{"formula": "GaCoRuTa", "sg": "F-43m, No. 216", "case": "under biaxial strain of -1% in the (111) plane", "xc": "DFT-LDA", "D(E) averaged from about 0.2 eV below to about 0.2 eV above E_F [states/eV per atom]": 0.730, "average Fermi velocity [10⁵ m/s]": 2.515, "spin polarization near E_F [%]": 19.80, "largest atomic spin magnetic moment [μ_B]": 0.513, "MAE (positive for easy axis) [meV atom⁻¹]": -0.002, "magneto-crystalline anisotropy energy (MAE) per volume (positive values favour an easy axis) [MJ/m³]": -0.028}
{"formula": "Al5Pd3", "sg": "Pmmm, No. 47", "case": "at the lattice parameters of Ag3Al5", "xc": "HSE06 hybrid DFT", "D(E) averaged from about 0.2 eV below to about 0.2 eV above E_F [states/eV per atom]": 0.273}
{"formula": "Nb2CSe2", "sg": "R-3m, No. 166", "case": "under biaxial strain of -2% in the (0001) plane", "xc": "rev-vdW-DF2", "remark": "doubtful: the average over energy may be far from the value at the Fermi level itself, and can even change the other way", "D(E) averaged from about 0.2 eV below to about 0.2 eV above E_F [states/eV per atom]": 0.210}
{"formula": "iron diboride (FeB2)", "sg": "P6/mmm, No. 191", "xc": "DFT-LDA", "D(E) averaged from about 0.2 eV below to about 0.2 eV above E_F [states/eV per atom]": 0.679, "average Fermi velocity [10⁵ m/s]": 3.274, "spin polarization near E_F [%]": -41.26, "largest atomic spin magnetic moment [μ_B]": 0.535}
{"formula": "Sn2Ni3Co", "sg": "P-3m1, No. 164", "case": "under biaxial strain of -3.6% in the (0001) plane", "xc": "r²SCAN+rVV10", "D(E) averaged from about 0.2 eV below to about 0.2 eV above E_F [states/eV per atom]": 0.629}
{"formula": "B4N2PSb", "sg": "Cm, No. 8", "xc": "rev-vdW-DF2", "D(E) averaged from about 0.2 eV below to about 0.2 eV above E_F [states/eV per atom]": 0.136}
{"formula": "SnWSSe3", "sg": "Pm", "xc": "MS-PBEl", "D(E) averaged from about 0.2 eV below to about 0.2 eV above E_F [states/eV per atom]": 0.242}
{"formula": "Lu2Mo2C3", "sg": "C2/m", "case": "+0.75% biaxial strain in the (001) plane", "xc": "WC", "D(E) averaged from about 0.2 eV below to about 0.2 eV above E_F [states/eV per atom]": 0.318}
{"formula": "T′-La2CuO4", "sg": "I4/mmm", "xc": "r2SCAN meta-GGA", "D(E) averaged from about 0.2 eV below to about 0.2 eV above E_F [states/eV per atom]": 0.108}
{"formula": "V5RhIn2", "sg": "P-4m2", "xc": "r2SCAN meta-GGA", "D(E) averaged from about 0.2 eV below to about 0.2 eV above E_F [states/eV per atom]": 0.624}
{"formula": "Cr3V3Ge2", "sg": "R32, No. 155", "case": "(0001)-plane biaxial strain: +1.6%, cell clamped out of plane", "xc": "optB88-vdW", "D(E) averaged from about 0.2 eV below to about 0.2 eV above E_F [states/eV per atom]": 0.543}
{"formula": "Y3O", "sg": "R-3c, No. 167", "xc": "vdW-DF2", "D(E) averaged from about 0.2 eV below to about 0.2 eV above E_F [states/eV per atom]": 1.063}
{"formula": "Pb4HgSe2Te3", "sg": "I4mm", "xc": "DFT (PBEsol)", "D(E) averaged from about 0.2 eV below to about 0.2 eV above E_F [states/eV per atom]": 0.304}
{"formula": "In2AgAu2Pt", "sg": "R3m, No. 160", "xc": "DFT-LDA", "D(E) averaged from about 0.2 eV below to about 0.2 eV above E_F [states/eV per atom]": 0.393}
{"formula": "ZrCo2Si2", "sg": "I4/mmm, No. 139", "case": "under biaxial strain of +1.5% in the (100) plane", "xc": "HSEsol", "D(E) averaged from about 0.2 eV below to about 0.2 eV above E_F [states/eV per atom]": 0.295}
{"formula": "TaScMg", "sg": "I4mm, No. 107", "xc": "DFT (PBEsol)", "D(E) averaged from about 0.2 eV below to about 0.2 eV above E_F [states/eV per atom]": 0.598, "average Fermi velocity [10⁵ m/s]": 2.732, "arithmetic mean of the Voigt and Reuss shear moduli [GPa]": 32.35, "modulus of elasticity (Hill average) [GPa]": 85.18, "C11 [GPa]": 180.5, "C12 [GPa]": 18.92}
{"formula": "Ta", "sg": "Im-3m", "case": "+1.12% shear strain between [001] and [110]", "xc": "r2SCAN meta-GGA", "D(E) averaged from about 0.2 eV below to about 0.2 eV above E_F [states/eV per atom]": 1.282, "average Fermi velocity [10⁵ m/s]": 6.116, "elastic strain energy [meV atom⁻¹]": 0.475, "shearing stress (τ) [GPa]": 0.762}
{"formula": "Rh3Ti2Y2", "sg": "R-3m, No. 166", "xc": "BEEF-vdW", "D(E) averaged from about 0.2 eV below to about 0.2 eV above E_F [states/eV per atom]": 0.704}
{"formula": "Bi3AgAs2Te2", "sg": "P-4m2, No. 115", "xc": "r2SCAN meta-GGA", "D(E) averaged from about 0.2 eV below to about 0.2 eV above E_F [states/eV per atom]": 0.308}
{"formula": "PbAlNi", "sg": "F-43m, No. 216", "xc": "HSEsol", "D(E) averaged from about 0.2 eV below to about 0.2 eV above E_F [states/eV per atom]": 0.265, "average Fermi velocity [10⁵ m/s]": 12.29}
{"formula": "ordered W0.5Mo0.5Pd2", "sg": "P4/mmm, No. 123", "case": "strained +4.5% in shear between [001] and [110]", "xc": "r²SCAN+rVV10", "D(E) averaged from about 0.2 eV below to about 0.2 eV above E_F [states/eV per atom]": 0.717}
{"formula": "Ga2CoHf", "sg": "Cmcm, No. 63", "case": "under biaxial strain of -1% in the (100) plane", "xc": "r²SCAN+SOC", "D(E) averaged from about 0.2 eV below to about 0.2 eV above E_F [states/eV per atom]": 0.431}
{"formula": "InFeRuNb", "sg": "F-43m, No. 216", "case": "under biaxial strain of -1.5% in the (001) plane", "xc": "DFT-LDA", "D(E) averaged from about 0.2 eV below to about 0.2 eV above E_F [states/eV per atom]": 0.267, "average Fermi velocity [10⁵ m/s]": 2.163}
{"formula": "PdCoSi", "sg": "P4/nmm, No. 129", "xc": "HSE06 hybrid DFT", "D(E) averaged from about 0.2 eV below to about 0.2 eV above E_F [states/eV per atom]": 0.285}